Computed values

| Formula | System | Theory | Remark | Surface excess energy per unit area relative to the parent crystal and gaseous H$_{2}$O at 0 K, averaged over both sides [J m-2] | Energy with respect to the bulk monoclinic (P21/c) phase and isolated H$_{2}$O at 0 K [meV per cation] |
|---|---|---|---|---|---|
| a free-standing (011) film of 8 cation layers cut from polar orthorhombic (Pca21) Hf0.5Zr0.5O2 | polar axis c, Hf and Zr in alternate planes, with 4 H2O taken up on each face per 37 Å² cell | PBEsol on r2SCAN+rVV10 geometries | not checked against measurements; includes the effect of the field from its faces' net charge | -0.428 | -69.9 |